{"formula": "double perovskite barium manganese tungstate", "sg": "No. 225", "xc": "PBEsol+U", "ν of the strongest IR band [cm-1]": 579, "intensity of the strongest IR band [km/mol]": 4075, "infrared intensity sum [km/mol]": 10689, "ωLO,max [cm-1]": 706}
{"formula": "Ni3Mo2O8(TeO3)", "sg": "C2/m", "xc": "r2SCAN+U and HSE06", "ν of the strongest IR band [cm-1]": 598, "intensity of the strongest IR band [km/mol]": 2492, "infrared intensity sum [km/mol]": 12366, "ωLO,max [cm-1]": 984}
{"formula": "SrSc2S4", "sg": "No. 62", "xc": "r2SCAN", "ν of the strongest IR band [cm-1]": 229, "intensity of the strongest IR band [km/mol]": 957, "infrared intensity sum [km/mol]": 4777, "ωLO,max [cm-1]": 397}
{"formula": "RbZr2(AsO4)3", "sg": "No. 167", "xc": "r2SCAN", "ν of the strongest IR band [cm-1]": 814, "intensity of the strongest IR band [km/mol]": 7194, "infrared intensity sum [km/mol]": 18209, "ωLO,max [cm-1]": 1009}
{"formula": "CrTiWO6", "sg": "No. 102", "xc": "r2SCAN+U and HSE06", "ν of the strongest IR band [cm-1]": 284, "intensity of the strongest IR band [km/mol]": 2381, "infrared intensity sum [km/mol]": 15115, "ωLO,max [cm-1]": 801}
{"formula": "SrAg2F6", "sg": "No. 11", "xc": "r2SCAN and HSE06", "ν of the strongest IR band [cm-1]": 401, "intensity of the strongest IR band [km/mol]": 412, "infrared intensity sum [km/mol]": 1901, "ωLO,max [cm-1]": 481}
{"formula": "Cu2Al2TeSe3", "sg": "No. 5", "xc": "r2SCAN", "ν of the strongest IR band [cm-1]": 314, "intensity of the strongest IR band [km/mol]": 460, "infrared intensity sum [km/mol]": 1892, "ωLO,max [cm-1]": 374}
{"formula": "K2Zr(IO3)6", "sg": "R-3", "xc": "r2SCAN", "ν of the strongest IR band [cm-1]": 656, "intensity of the strongest IR band [km/mol]": 8720, "infrared intensity sum [km/mol]": 21536, "ωLO,max [cm-1]": 830}
{"formula": "Ba3MgSi2O8", "sg": "No. 147", "xc": "r2SCAN", "ν of the strongest IR band [cm-1]": 862, "intensity of the strongest IR band [km/mol]": 1759, "infrared intensity sum [km/mol]": 9145, "ωLO,max [cm-1]": 1044}
{"formula": "La2Ta2O7F2", "sg": "No. 12", "xc": "r2SCAN", "ν of the strongest IR band [cm-1]": 178, "intensity of the strongest IR band [km/mol]": 3723, "infrared intensity sum [km/mol]": 16830, "ωLO,max [cm-1]": 965}
{"formula": "Th2S5", "sg": "No. 60", "xc": "r2SCAN", "ν of the strongest IR band [cm-1]": 130, "intensity of the strongest IR band [km/mol]": 607, "infrared intensity sum [km/mol]": 4054, "ωLO,max [cm-1]": 404}
{"formula": "Ag2MgGaF7 weberite", "xc": "r2SCAN", "ν of the strongest IR band [cm-1]": 246, "intensity of the strongest IR band [km/mol]": 291, "infrared intensity sum [km/mol]": 2483, "ωLO,max [cm-1]": 596}
{"formula": "ZnNiMnO4", "sg": "No. 91", "xc": "r2SCAN+U and HSE06", "ν of the strongest IR band [cm-1]": 543, "intensity of the strongest IR band [km/mol]": 972, "infrared intensity sum [km/mol]": 4698, "ωLO,max [cm-1]": 707}
{"formula": "yttrium molybdate", "sg": "No. 32", "xc": "r2SCAN", "ν of the strongest IR band [cm-1]": 859, "intensity of the strongest IR band [km/mol]": 2657, "infrared intensity sum [km/mol]": 14354, "ωLO,max [cm-1]": 1005}
{"formula": "Mg2ZnMoO6", "sg": "R3", "xc": "r2SCAN", "ν of the strongest IR band [cm-1]": 712, "intensity of the strongest IR band [km/mol]": 2053, "infrared intensity sum [km/mol]": 8366, "ωLO,max [cm-1]": 844}
{"formula": "cesium hexachlorotitanate", "sg": "No. 225", "xc": "r2SCAN+rVV10 and r2SCAN", "ν of the strongest IR band [cm-1]": 326, "intensity of the strongest IR band [km/mol]": 1644, "infrared intensity sum [km/mol]": 1946, "ωLO,max [cm-1]": 376}
{"formula": "Cu[B(OH)4]Cl", "sg": "No. 85", "xc": "r2SCAN and HSE06", "ν of the strongest IR band [cm-1]": 3501, "intensity of the strongest IR band [km/mol]": 3542, "infrared intensity sum [km/mol]": 8556, "ωLO,max [cm-1]": 3584}
{"formula": "AuAsTe", "sg": "No. 29", "xc": "r2SCAN+rVV10 and r2SCAN", "ν of the strongest IR band [cm-1]": 223, "intensity of the strongest IR band [km/mol]": 21.1, "infrared intensity sum [km/mol]": 76.5, "ωLO,max [cm-1]": 224}
{"formula": "BaGaSbS4", "sg": "No. 11", "xc": "r2SCAN+rVV10 and r2SCAN", "ν of the strongest IR band [cm-1]": 273, "intensity of the strongest IR band [km/mol]": 431, "infrared intensity sum [km/mol]": 2490, "ωLO,max [cm-1]": 419}
{"formula": "AgCuMgF6", "sg": "P-31c", "xc": "r2SCAN and HSE06", "ν of the strongest IR band [cm-1]": 419, "intensity of the strongest IR band [km/mol]": 1649, "infrared intensity sum [km/mol]": 2537, "ωLO,max [cm-1]": 500}
{"formula": "thallium tetrafluoroaluminate", "sg": "No. 15", "xc": "r2SCAN", "ν of the strongest IR band [cm-1]": 649, "intensity of the strongest IR band [km/mol]": 624, "infrared intensity sum [km/mol]": 2096, "ωLO,max [cm-1]": 767}
{"formula": "ZnCrTeO6", "sg": "No. 163", "xc": "r2SCAN and HSE06", "ν of the strongest IR band [cm-1]": 486, "intensity of the strongest IR band [km/mol]": 2724, "infrared intensity sum [km/mol]": 7360, "ωLO,max [cm-1]": 734}
{"formula": "Ca2(C2O4)Cl2·2H2O", "sg": "C2/m", "xc": "r2SCAN", "ν of the strongest IR band [cm-1]": 3480, "intensity of the strongest IR band [km/mol]": 2762, "infrared intensity sum [km/mol]": 10900, "ωLO,max [cm-1]": 3517}
{"formula": "Cu3(AsO4)2", "sg": "P-1", "xc": "r2SCAN and HSE06", "ν of the strongest IR band [cm-1]": 708, "intensity of the strongest IR band [km/mol]": 1552, "infrared intensity sum [km/mol]": 6952, "ωLO,max [cm-1]": 936}
{"formula": "SrFe3O(PO4)3", "sg": "P21/m", "xc": "r2SCAN+U and HSE06", "ν of the strongest IR band [cm-1]": 1062, "intensity of the strongest IR band [km/mol]": 1880, "infrared intensity sum [km/mol]": 18536, "ωLO,max [cm-1]": 1234}
{"formula": "Ca4NiO6", "sg": "No. 167", "xc": "r2SCAN+U", "ν of the strongest IR band [cm-1]": 497, "intensity of the strongest IR band [km/mol]": 1535, "infrared intensity sum [km/mol]": 7189, "ωLO,max [cm-1]": 617}
{"formula": "barium monoferrite", "sg": "No. 36", "xc": "r2SCAN+U and HSE06", "ν of the strongest IR band [cm-1]": 609, "intensity of the strongest IR band [km/mol]": 1005, "infrared intensity sum [km/mol]": 4490, "ωLO,max [cm-1]": 800}
{"formula": "BaMnMoO6", "sg": "No. 149", "xc": "r2SCAN+U and HSE06", "ν of the strongest IR band [cm-1]": 442, "intensity of the strongest IR band [km/mol]": 6831, "infrared intensity sum [km/mol]": 10512, "ωLO,max [cm-1]": 744}
{"formula": "MgMnF4", "sg": "No. 14", "xc": "r2SCAN+U and HSE06", "ν of the strongest IR band [cm-1]": 294, "intensity of the strongest IR band [km/mol]": 229, "infrared intensity sum [km/mol]": 1568, "ωLO,max [cm-1]": 586}
{"formula": "Mn2SiSe4 olivine", "xc": "r2SCAN and PBEsol+U", "ν of the strongest IR band [cm-1]": 431, "intensity of the strongest IR band [km/mol]": 502, "infrared intensity sum [km/mol]": 2147, "ωLO,max [cm-1]": 455}
{"formula": "Na2Ho2B2TeO10", "sg": "No. 14", "xc": "r2SCAN", "ν of the strongest IR band [cm-1]": 1379, "intensity of the strongest IR band [km/mol]": 2890, "infrared intensity sum [km/mol]": 12595, "ωLO,max [cm-1]": 1466}
{"formula": "LaB2O4F", "sg": "Pbca", "xc": "r2SCAN", "ν of the strongest IR band [cm-1]": 1414, "intensity of the strongest IR band [km/mol]": 2271, "infrared intensity sum [km/mol]": 7065, "ωLO,max [cm-1]": 1582}